First-principles data

monoclinic Sc6P2S3 [C2/m, No. 12]; r2SCAN meta-GGA; mean atomic volume 19.2 A^3/atom
orthorhombic MgMn6Ge6 [Immm, No. 71]; r2SCAN meta-GGA; mean atomic volume 15.0 A^3/atom
hexagonal Zr2AsTe [P63/mmc, No. 194]; r2SCAN meta-GGA; mean atomic volume 22.7 A^3/atom
Sc3Co4Al [Pmmm]; r2SCAN meta-GGA; mean atomic volume 14.4 A^3/atom
triclinic Tl2PbMnCl6 [P-1, No. 2]; r2SCAN+U+rVV10; mean atomic volume 28.4 A^3/atom
monoclinic NaHg2GaF8 [P2/m, No. 10]; r2SCAN meta-GGA; mean atomic volume 14.5 A^3/atom
orthorhombic Ca5Te3O14 [Cmce, No. 64]; r2SCAN meta-GGA; mean atomic volume 12.9 A^3/atom
rhombohedral MnGeSe3 [R-3, No. 148]; r2SCAN+rVV10; mean atomic volume 22.8 A^3/atom